Relaxed structures from a DFT study of interstitial H near the interface of Si3N4 on the polar faces of GaN

They can include metastable forms and reference structures, such as a clean host or a free molecule. Learned potentials proposed many of the starting structures, and made any amorphous part.

A periodic cell (Ga150H43N292Si100, charge -1), relaxed in HSE06:
585
Lattice="11.0371 11.4701 0 -11.9201 11.4701 0 -0.2932 -0.2245 23.9293" pbc="T T T"
H -4.235 10.302 0.025
H 7.231 10.307 0.011
N -1.758 12.702 0.445
N 9.722 12.704 0.436
N 0.03 6.632 0.537
N -0.41 18.098 0.533
N -2.294 4.409 0.68
N -2.737 15.874 0.678
N 0.764 3.568 0.829
N 2.165 8.859 0.836
N -0.94 9.638 0.792
N -7.173 11.088 0.777
N 4.303 11.089 0.772
N -10.23 11.902 0.843
N -4.926 13.435 0.815
N 6.551 13.438 0.801
N -8.081 14.184 0.836
N 3.399 14.184 0.836
N 0.323 15.035 0.831
N -5.789 16.449 0.758
N 5.692 16.452 0.761
N 1.728 20.328 0.829
N -1.38 21.106 0.775
N 3.055 5.777 0.877
N -3.173 7.36 0.929
N -6.213 8.079 0.902
N 5.261 8.078 0.89
N 1.246 11.903 0.858
N 2.618 17.245 0.876
N -3.616 18.825 0.916
N -4.061 10.403 1.012
N 7.415 10.404 0.997
Ga 8.295 13.973 1.247
Ga -2.248 10.973 1.323
Ga 9.231 10.971 1.306
Ga -3.182 13.97 1.256
Ga -1.786 19.311 1.34
Ga 0.409 1.68 1.352
Ga -0.526 4.875 1.413
Ga 4.753 6.261 1.415
Ga 1.782 7.031 1.367
Ga -1.343 7.842 1.353
Ga 0.841 10.184 1.397
Ga 6.088 11.744 1.444
Ga -0.037 13.151 1.363
Ga -6.229 14.643 1.411
Ga 5.252 14.643 1.41
Ga -0.969 16.342 1.41
Ga 4.313 17.732 1.419
Ga 1.343 18.5 1.361
Ga 0.401 21.653 1.385
Ga 2.584 4.084 1.465
Ga -3.632 5.564 1.457
Ga 6.998 8.615 1.546
Ga -7.563 9.338 1.497
Ga 3.917 9.34 1.492
Ga -5.391 11.741 1.454
Ga -8.546 12.372 1.455
Ga 2.935 12.372 1.456
Ga 2.143 15.554 1.466
Ga -4.075 17.031 1.452
Ga -4.48 8.616 1.566
N 0.362 1.746 3.324
N -2.685 2.514 3.257
N -0.511 4.836 3.332
N -1.373 7.848 3.314
N -2.26 10.939 3.301
N 9.22 10.943 3.279
N -0.086 13.211 3.338
N -3.123 13.975 3.271
N -0.954 16.296 3.326
N 1.255 18.562 3.342
N -1.813 19.313 3.296
N 2.571 4.002 3.406
N -3.604 5.553 3.376
N 4.816 6.315 3.381
N 1.691 7.091 3.351
N 7 8.612 3.445
N -7.572 9.365 3.415
N 3.909 9.367 3.408
N 0.814 10.124 3.367
N -5.389 11.666 3.405
N 6.09 11.67 3.391
N -8.447 12.417 3.404
N 3.036 12.418 3.405
N -6.268 14.731 3.37
N 5.213 14.732 3.368
N 2.129 15.471 3.406
N -4.046 17.015 3.368
N 4.375 17.787 3.387
N 0.374 21.594 3.352
N -4.478 8.614 3.468
Ga -1.385 1.248 3.969
Ga 0.804 3.511 3.996
Ga -2.267 4.271 3.979
Ga 3.026 5.807 3.981
Ga -0.051 6.602 4.018
Ga -3.128 7.336 4.021
Ga 2.124 8.863 4.024
Ga -0.949 9.648 3.981
Ga -4.025 10.429 4.013
Ga 7.454 10.427 3.993
Ga -10.242 11.918 3.99
Ga 1.243 11.922 3.99
Ga -1.829 12.709 3.996
Ga -4.909 13.467 3.961
Ga 6.572 13.465 3.96
Ga -8.02 14.203 4.031
Ga 3.461 14.204 4.031
Ga 0.361 14.979 3.998
Ga -2.71 15.741 3.983
Ga -5.816 16.501 4.023
Ga 5.662 16.5 4.023
Ga 2.582 17.277 3.982
Ga -0.489 18.066 3.999
Ga -3.572 18.803 4.002
Ga 1.674 20.334 4.027
Ga -1.39 21.117 3.962
Ga -6.253 8.084 4.063
Ga 5.23 8.084 4.052
Ga -7.138 11.157 4.061
Ga 4.349 11.158 4.061
N -1.38 1.252 5.914
N 0.811 3.517 5.948
N -2.264 4.284 5.928
N 3.023 5.806 5.944
N -0.951 9.649 5.939
N 7.452 10.412 5.931
N -4.913 13.457 5.931
N 6.568 13.452 5.93
N -2.706 15.746 5.932
N 2.583 17.273 5.945
N -0.493 18.034 5.93
N -3.582 18.808 5.93
N -1.399 21.114 5.907
N -5.362 5.031 5.963
N -0.066 6.586 5.962
N -3.138 7.348 5.96
N -6.257 8.096 5.996
N 5.222 8.094 5.978
N 2.132 8.876 5.97
N -4.027 10.415 5.962
N -7.14 11.157 6.002
N 4.351 11.159 6.002
N -10.24 11.92 5.961
N 1.251 11.926 5.961
N -1.827 12.694 5.958
N -8.02 14.209 5.979
N 3.464 14.211 5.979
N 0.371 14.975 5.951
N -5.803 16.502 5.962
N 1.677 20.347 5.973
Ga 0.377 1.735 6.618
Ga -2.713 2.497 6.581
Ga 2.578 4.025 6.599
Ga -0.499 4.79 6.591
Ga -3.595 5.555 6.567
Ga 4.787 6.302 6.6
Ga 1.715 7.085 6.594
Ga -1.377 7.879 6.604
Ga -4.48 8.626 6.581
Ga 7.007 8.623 6.565
Ga -7.597 9.37 6.619
Ga 3.901 9.37 6.615
Ga 0.811 10.15 6.621
Ga -2.265 10.913 6.613
Ga 9.217 10.936 6.562
Ga -5.365 11.68 6.603
Ga 6.135 11.667 6.62
Ga -8.484 12.431 6.626
Ga 3.013 12.431 6.626
Ga -0.059 13.2 6.624
Ga -3.158 13.967 6.589
Ga -6.248 14.715 6.595
Ga 5.237 14.708 6.596
Ga 2.137 15.492 6.601
Ga -0.939 16.256 6.59
Ga -4.033 17.033 6.578
Ga 4.341 17.767 6.603
Ga 1.268 18.552 6.593
Ga -1.811 19.328 6.561
Ga 0.339 21.614 6.644
N -2.726 2.528 8.531
N -0.487 4.798 8.542
N -3.601 5.575 8.503
N -6.688 6.286 8.549
N 4.786 6.285 8.545
N 1.717 7.089 8.536
N -4.49 8.631 8.524
N 6.972 8.612 8.488
N 9.225 11.019 8.465
N -3.163 13.967 8.54
N -6.255 14.707 8.545
N 5.231 14.702 8.546
N -0.922 16.238 8.541
N -4.037 17.049 8.511
N 1.287 18.551 8.534
N -1.771 19.296 8.464
N 0.401 1.748 8.589
N 2.581 4.024 8.555
N -1.373 7.907 8.553
N -7.604 9.355 8.558
N 3.89 9.357 8.553
N 0.815 10.146 8.59
N -2.267 10.909 8.573
N 6.135 11.642 8.577
N -5.378 11.664 8.563
N -8.487 12.429 8.579
N 3.014 12.43 8.58
N -0.049 13.19 8.595
N 2.14 15.485 8.558
N 0.314 21.602 8.613
Ga -2.276 4.312 9.13
Ga -0.053 6.604 9.139
Ga -3.149 7.36 9.124
Ga -6.256 8.083 9.142
Ga 5.241 8.082 9.134
Ga -2.719 15.781 9.13
Ga -0.488 18.055 9.124
Ga -3.55 18.883 9.146
Ga -1.388 1.259 9.171
Ga 0.839 3.521 9.238
Ga -5.349 5.013 9.158
Ga 3.018 5.801 9.199
Ga -9.383 8.866 9.228
Ga 2.137 8.86 9.22
Ga 7.545 10.344 9.223
Ga -4.04 10.399 9.19
Ga -7.17 11.138 9.177
Ga 4.347 11.137 9.18
Ga -1.833 12.7 9.193
Ga 6.56 13.431 9.188
Ga -4.929 13.451 9.188
Ga -8.027 14.216 9.212
Ga 3.461 14.216 9.216
Ga 0.395 14.977 9.24
Ga -5.782 16.494 9.157
Ga 2.574 17.269 9.202
Ga -0.933 9.681 9.283
Ga -10.239 11.892 9.284
Ga 1.273 11.908 9.279
Ga -1.527 21.115 9.296
H -3.033 20.68 9.948
N -3.134 7.376 11.04
N -1.415 1.243 11.121
N -2.279 4.341 11.057
N -5.338 4.987 11.11
N 3.007 5.804 11.146
N -0.059 6.635 11.06
N -6.23 8.044 11.08
N 5.253 8.045 11.076
N -7.194 11.089 11.114
N 4.272 11.094 11.12
N -1.855 12.707 11.134
N -2.72 15.796 11.057
N -5.785 16.442 11.111
N 2.561 17.276 11.15
N -0.509 18.112 11.053
N -3.587 18.792 11.075
N 0.83 3.533 11.234
N -9.33 8.837 11.189
N 2.147 8.832 11.179
N -4.047 10.391 11.161
N 7.397 10.428 11.217
N -4.926 13.427 11.158
N 6.548 13.442 11.161
N -8.024 14.228 11.168
N 3.453 14.229 11.172
N 0.386 15 11.237
N -0.924 9.738 11.318
N -10.189 11.908 11.267
N 1.271 11.896 11.257
N -1.308 21.241 11.435
Ga -0.964 16.346 11.648
Ga -2.702 2.557 11.697
Ga -0.517 4.866 11.65
Ga -3.607 5.62 11.716
Ga -6.684 6.25 11.708
Ga 4.803 6.251 11.703
Ga -1.387 7.894 11.733
Ga -4.481 8.583 11.707
Ga 7.016 8.588 11.704
Ga -7.549 9.277 11.745
Ga 3.938 9.279 11.74
Ga -5.442 11.624 11.716
Ga 6.021 11.642 11.737
Ga -3.144 14.027 11.699
Ga -4.056 17.066 11.733
Ga -1.84 19.393 11.737
Ga 0.352 1.708 11.836
Ga 1.677 7.052 11.815
Ga -0.088 13.184 11.843
Ga -6.256 14.683 11.77
Ga 5.223 14.69 11.771
Ga 1.222 18.531 11.815
Ga 2.605 4.053 11.918
Ga -2.349 10.997 11.86
Ga 9.139 10.986 11.858
Ga -8.424 12.436 11.853
Ga 3.043 12.432 11.862
Ga 2.161 15.525 11.921
Ga -10.536 10.117 12.043
Ga 0.931 10.105 12.002
H 0.206 1.533 13.384
H -8.134 12.594 13.445
H 3.268 12.588 13.446
H -0.227 12.989 13.388
N -2.533 2.947 13.554
N -0.68 5.195 13.587
N -3.392 5.769 13.634
N -6.46 6.088 13.606
N 5.01 6.089 13.603
N -1.484 7.811 13.632
N -4.495 8.27 13.598
N 6.98 8.26 13.601
N -5.81 11.47 13.551
N 5.646 11.499 13.574
N -2.969 14.408 13.554
N -1.123 16.656 13.589
N -1.937 19.258 13.64
N 1.398 7.128 13.741
N -7.416 8.662 13.748
N 4.056 8.669 13.743
N -3.85 17.215 13.655
N 0.952 18.603 13.745
N 2.949 4.268 13.8
N 2.505 15.745 13.805
N -2.895 11.462 13.944
N -6.344 14.593 13.873
N 5.129 14.601 13.88
H -0.014 4.532 14.007
N -9.876 9.819 13.988
N 1.565 9.81 13.962
N 8.571 11.484 13.963
H -0.455 15.992 14.002
Si -2.321 4.567 14.078
H -7.212 9.598 14.127
H 4.266 9.604 14.121
H -5.375 14.846 14.093
H 6.1 14.855 14.094
Si -2.763 16.028 14.085
Si -3.078 7.408 14.151
Si -5.983 7.596 14.196
Si 5.493 7.596 14.192
Si -3.528 18.861 14.154
Si -0.22 6.831 14.263
Si -0.667 18.296 14.266
Si -7.368 16.107 14.357
Si 4.108 16.11 14.362
H 0.454 2.654 14.461
Si 2.383 8.334 14.479
H -2.157 10.966 14.491
H 9.31 10.978 14.495
H 0.016 14.118 14.468
Si 1.946 19.8 14.488
Si -4.519 11.176 14.624
Si 6.951 11.193 14.632
Si -6.322 12.798 14.575
Si 5.164 12.82 14.606
Si -3.081 13.178 14.717
Si 8.397 13.186 14.723
N 0.558 3.395 15.158
N 0.118 14.857 15.166
Si 2.179 3.905 15.27
Si -10.569 10.591 15.268
Si 0.9 10.592 15.257
N -4.663 12.838 15.286
N 6.814 12.857 15.307
Si 1.736 15.377 15.275
N -10.395 12.27 15.516
N 1.084 12.268 15.516
N -2.266 4.322 15.745
N -0.801 10.641 15.682
N -1.236 22.11 15.685
N -8.552 14.206 15.85
N -2.708 15.78 15.752
N -1.372 1.835 15.917
N -5.783 7.639 15.909
N 5.689 7.642 15.906
N -3.01 7.851 15.859
N -4.889 10.169 15.93
N 6.582 10.174 15.93
N -7.261 11.93 15.906
N 4.215 11.938 15.922
N -1.816 13.298 15.914
N 2.927 14.208 15.853
N -3.458 19.316 15.863
N -0.39 6.781 16.015
N -0.834 18.246 16.019
N -7.219 16.295 16.09
N 4.256 16.299 16.095
Si -0.859 3.457 16.172
N -8.67 8.03 16.181
N 2.804 8.038 16.172
Si -1.3 14.92 16.177
Si -0.096 0.798 16.283
Si -0.536 12.268 16.284
Si -8.895 12.644 16.283
Si 2.581 12.646 16.288
H -2.426 5.109 16.357
N 1.949 5.248 16.405
Si -4.441 8.582 16.438
Si 7.034 8.584 16.433
H -2.871 16.57 16.359
N 1.505 16.718 16.409
Si -1.672 7.577 16.898
Si -7.098 7.922 16.904
Si 4.375 7.924 16.9
N -10.184 10.025 16.911
N 1.29 10.023 16.899
Si -6.205 10.861 16.917
Si 5.269 10.862 16.922
Si -2.117 19.046 16.897
Si -7.387 14.805 16.983
Si 4.09 14.809 16.989
H -5.512 13.509 17.061
H 5.97 13.52 17.068
Si 3.445 5.388 17.203
Si 0.493 5.746 17.154
Si 3 16.862 17.208
Si 0.048 17.215 17.157
Si -0.361 10.192 17.3
Si -0.8 21.663 17.304
N -7.228 9.571 17.527
N 4.244 9.572 17.527
N -0.409 4.21 17.614
Si -8.962 9.155 17.603
Si 2.512 9.158 17.598
N -0.849 15.676 17.618
N -6.234 13.817 17.718
N 5.246 13.825 17.724
H -4.667 6.047 17.845
H -5.108 17.517 17.843
N -1.175 8.908 17.938
N -9.326 12.822 17.929
N 2.143 12.827 17.931
N -1.616 20.377 17.938
N -0.142 0.309 18.007
N -0.583 11.778 18.007
N -2.077 6.428 18.092
N 4.061 6.694 18.101
N -2.517 17.896 18.094
N 3.624 18.164 18.107
N 3.501 3.999 18.205
N -4.393 8.764 18.154
N 7.082 8.766 18.15
N -5.074 11.585 18.175
N 6.403 11.587 18.177
N 3.056 15.472 18.209
H -9.873 12.081 18.338
H 1.592 12.089 18.34
N 0.604 6.743 18.587
N 0.164 18.211 18.59
H -3.176 13.608 18.678
H 8.304 13.609 18.672
Si -3.547 5.988 18.799
Si -3.989 17.458 18.797
Si -4.11 10.357 18.878
Si 7.368 10.357 18.875
Si -9.242 14.194 18.94
Si 2.234 14.198 18.943
N -1.826 2.205 19.122
Si -1.414 3.887 19.05
N -2.267 13.674 19.124
Si -1.856 15.356 19.052
Si -6.018 12.743 19.15
Si 5.462 12.745 19.153
N -3.121 4.424 19.341
N -9.363 8.839 19.338
N 2.111 8.841 19.333
N -3.563 15.893 19.34
Si -1.111 0.681 19.42
Si -0.909 6.51 19.375
Si -1.552 12.15 19.422
Si -1.35 17.979 19.377
N -2.5 10.668 19.498
N 8.978 10.669 19.498
Si -1.369 9.293 19.636
Si -1.811 20.763 19.636
Si -4.974 8.121 19.718
Si 6.503 8.121 19.714
Si 4.277 6.273 19.82
Si 3.837 17.742 19.825
Si 1.604 7.261 19.935
Si 1.164 18.73 19.938
N 1.306 3.027 19.967
N -6.939 11.398 19.954
N 4.538 11.4 19.952
N 0.862 14.497 19.971
N -0.545 4.974 20.076
N -8.1 13.756 20.12
N 3.378 13.758 20.122
N -0.988 16.444 20.078
N -3.978 6.856 20.249
N -6.492 16.369 20.176
N 4.988 16.369 20.18
N -4.421 18.326 20.246
N 2.565 5.857 20.269
N -1.581 7.77 20.317
N -6.58 7.921 20.272
N 4.897 7.921 20.268
N -4.837 9.749 20.316
N 6.64 9.749 20.314
N 2.125 17.326 20.273
N -2.022 19.24 20.319
Si -4.367 4.043 20.438
N -5.521 13.946 20.361
N 5.959 13.946 20.366
Si -4.809 15.512 20.436
N -9.777 11.785 20.505
N 1.7 11.786 20.504
Si 1.128 4.655 20.61
N -0.024 9.886 20.585
Si -9.757 10.058 20.575
Si 1.721 10.059 20.573
Si 0.686 16.124 20.613
N -0.465 21.356 20.585
Si -6.693 9.736 20.801
Si 4.785 9.737 20.797
Si -8.144 12.195 20.801
Si 3.334 12.197 20.799
Si -7.022 14.829 20.756
Si 4.458 14.829 20.759
N -0.484 0.932 21.137
Si 1.135 1.598 21.051
H -0.381 10.699 21.101
N -0.926 12.4 21.139
Si 0.693 13.067 21.054
H -0.822 22.169 21.099
Si -2.785 7.368 21.468
N 0.697 7.359 21.547
H 0.152 8.219 21.496
Si -3.228 18.838 21.466
N 0.255 18.827 21.548
H -0.29 19.686 21.498
N -8.334 9.885 21.668
N 3.143 9.885 21.664
Si -4.214 10.087 21.915
Si 7.265 10.088 21.91
N 7.932 11.745 22.148
N -4.113 4.3 22.174
N -3.546 11.743 22.154
N -4.556 15.767 22.172
N 0.775 4.828 22.319
N -3.278 8.737 22.321
N 8.2 8.738 22.316
N 0.333 16.295 22.321
N -1.932 6.023 22.358
N -5.945 10.144 22.4
N 5.533 10.145 22.396
N -7.401 15.097 22.412
N 4.078 15.098 22.415
N -2.376 17.491 22.357
Si -1.669 1.255 22.503
N 1.678 2.301 22.535
N -1.355 3.031 22.52
H -4.348 12.284 22.494
H 7.13 12.285 22.489
N -7.843 12.404 22.475
N 3.634 12.404 22.473
Si -2.11 12.722 22.508
N 1.237 13.768 22.537
N -1.796 14.497 22.522
H -5.989 6.112 22.562
H 5.49 6.111 22.559
Si -0.167 6.232 22.642
Si -0.609 17.699 22.642
Si -2.507 4.394 22.836
Si -2.95 15.86 22.835
Si -6.133 16.185 22.938
Si 5.346 16.186 22.941
Si 0.381 3.35 23.038
Si -7.423 10.825 22.957
Si 4.055 10.825 22.953
Si -8.492 13.871 23.045
Si 2.988 13.871 23.046
Si -0.06 14.817 23.041
H 1.925 8.636 23.746
H -1.303 9.398 23.703
H 1.495 20.105 23.739
H -1.741 20.866 23.686
H -3.516 7.297 23.849
H -6.466 7.909 23.814
H 5.001 7.904 23.801
H -3.96 18.755 23.836
